DFT results

According to r2SCAN+rVV10, WMoSn intermetallic (space group I4/mmm, no. 139) has a formation energy from the elements of 0.02 eV per atom.

According to optB88-vdW, Hf$_{5}$Ta$_{3}$V$_{4}$ intermetallic (space group I4mm, no. 107) (remark: doubtful: it includes the strain energy of another functional's geometry) has a formation energy from the elements of 0.07 eV per atom.

At the PBEsol level, CuAu-ordered CuAlS$_{2}$ shows a formation energy from the elements of -0.83 eV per atom.

At the r²SCAN level, vacancy-ordered double perovskite Rb$_{2}$TiCl$_{6}$ (space group Fm$\bar{3}$m, no. 225) shows a formation energy from the elements of -2.12 eV per atom. Measurements on it find a formation enthalpy of -1767 kJ/mol.